Calculated properties

r²SCAN predicts that Ca3ScNBiSb (C2/c) has an E$_{mix}$ (ref. Ca$_3$ScNSb$_2$ and Ca$_3$ScNBi$_2$, both Immm) of 1.064 meV per atom.
r²SCAN predicts that the (110) surface of Ru4IrNiAl4 (P4mm) (6.2 Å film) has a density of states within about 0.2 eV of the Fermi energy of 0.997 states/eV per atom.
GGA-PBEsol gives the NbPd$_2$(100) surface (I4/mmm) (film thickness 8.4 Å) a density of states within about 0.2 eV of the Fermi energy of 0.897 states/eV per atom.
PET-MAD-S 1.6 (machine-learned potential) predicts that a neutral B interstitial (B$_{i}$) in Y$_8$PtSe$_3$S$_4$ (R$\bar{3}$m) (32-atom supercell, referenced to the pure elements) has a formation enthalpy of 2.3 eV.
DFT-LDA gives a neutral In vacancy defect (v$_{In}$) (next to 1 As and 3 Sb) in InAlAsSb (R3m) (32-atom supercell, referenced to the pure elements) (remark: doubtful: it includes the strain energy of another functional's geometry) a formation enthalpy of 2.1 eV.
HSE predicts that the WNi$_2$(110) surface (Immm) (film thickness 8.5 Å) has a density of states within about 0.2 eV of the Fermi energy of 0.413 states/eV per atom.
HISS gives the Ir$_4$Co$_5$(110) surface (I4/mmm) (film thickness 11.0 Å) a density of states within about 0.2 eV of the Fermi energy of 0.397 states/eV per atom, a near-E$_F$ spin polarization of -1.29 % and a largest local magnetic moment (spin contribution) of 2.179 μ_B.
r2SCAN+SOC predicts that a neutral Au-on-Sn antisite (site 3 of 4) in Au7CuSn8 (P-3m1) (48-atom cell) has a density of states within about 0.4 eV of the Fermi energy of 0.328 states/eV per atom.
DFT-LDA gives WMnFeAl (F$\bar{4}$3m) (remark: doubtful: it includes the strain energy of another functional's geometry) a formation energy from the elements of -0.3 eV per atom.
HSE gives Ga at the Al position (Ga$_{Al}$) in Mg$_4$Pt$_5$Al (P4/mmm) (sublattice concentration 1/4) a ΔE$_{sub}$ of 1.0 eV.
MACE-MPA-0 (machine-learned potential) gives the MnCo$_3$B$_2$(110) surface (Fmm2) (film thickness 3.6 Å) a surface energy γ of 2.4 J/m^2.
GGA-PBEsol gives KNaZnSe$_2$ (C2/c) a harmonic average of the effective mass of holes over crystal directions of 0.782 m₀.